{"compound": "rhombohedral Sn3Si4Ge7", "space_group": "R3m, No. 160", "system": "R3m ordered phase, 29% dissimilar pairs", "method": "BLYP", "remark": "doubtful: it includes the strain energy of another functional's geometry", "formation energy [eV per atom]": 0.12}
{"compound": "tetragonal ZrPd2Cu", "space_group": "I4/mmm, No. 139", "method": "EAM (force field)", "remark": "doubtful: it relaxed to a cell whose proportions differ from the given one's by over 8%", "elastic constant C11 [GPa]": 158.0, "elastic constant C12 [GPa]": 171.7, "elastic constant C13 [GPa]": 137.8, "elastic constant C33 [GPa]": 192.2, "elastic constant C44 [GPa]": 44.30}
{"compound": "monoclinic magnesium tin nitride (MgSnN2)", "space_group": "Cm, No. 8", "method": "SevenNet-l3i5+D3(BJ) (machine-learned potential)", "remark": "without LO-TO splitting", "highest zone-center phonon frequency [cm⁻¹]": 650}
{"compound": "orthorhombic ordered Ge0.25Sn0.75Te0.25Se0.75", "space_group": "Amm2, No. 38", "method": "PET-MAD-S 1.6 (machine-learned potential)", "volume [Å³ per atom]": 28.0}